Computed values

- surface obtained by adding 10.2 Cl atoms per nm² to pristine Si(100) with tilted dimers in p(2×2) order, one impact of a neutral 35 eV Ar atom, incident along the surface normal, aim point 0.1 Å from the topmost Si, trajectory 1.85 Å from Cl (1.0 Å above the top) and 0.10 Å from a top Si, T = 0 K: r2SCAN molecular dynamics (remark: not checked against measurements; one trajectory, not a mean) rotational and vibrational kinetic energy of the SiCl2 ejected from the front (as it comes clear) 0.61 eV